| Formula | Space group | Method | Shear modulus [GPa] | Young's modulus [GPa] |
|---|---|---|---|---|
| Pd<sub>23</sub>AuSb<sub>12</sub>Te<sub>12</sub> | R3, rhombohedral | r2SCAN | 27 | 74 |
| ZrAsSe | P4/nmm, tetragonal | r²SCAN+rVV10 | 46 | 120 |
| Ti<sub>5</sub>VRh<sub>6</sub> | Immm, orthorhombic | LDA | 82 | 219 |
| Y<sub>2</sub>SiTe | I4<sub>1</sub>/amd, tetragonal | r2SCAN | 42 | 104 |
| rock-salt NdTe | - | PBEsol | 23 | 63 |
| Cs3(SeH)Se | P21/c | r²SCAN+rVV10 | 5 | 12 |
| LiScNiSn | F-43m, cubic | r2SCAN | 71 | 172 |
| Sc2PtGe | P21/m | r2SCAN | 56 | 144 |
| Cd<sub>3</sub>MnTe<sub>4</sub> | Pmm2, orthorhombic | r²SCAN+rVV10 | 13 | 36 |
| Ta<sub>5</sub>Rh | Cmmm, orthorhombic | r2SCAN | 91 | 241 |
| SrPd4Te2 | P42/mnm | r2SCAN | 32 | 86 |
| Na<sub>4</sub>Sn<sub>3</sub>S<sub>8</sub> | C2/c, monoclinic | r²SCAN+rVV10 | 13 | 35 |
| AgAlGeTe<sub>4</sub> | I-4, tetragonal | r2SCAN | 17 | 43 |
| Zn<sub>2</sub>SnSe<sub>4</sub> | I-4, tetragonal | r2SCAN | 23 | 58 |
| Ag<sub>2</sub>MgSiSe<sub>2</sub>S<sub>2</sub> | C2, monoclinic | r2SCAN | 16 | 45 |
| Nd<sub>3</sub>SbTe<sub>2</sub> | Immm, orthorhombic | r2SCAN | 30 | 77 |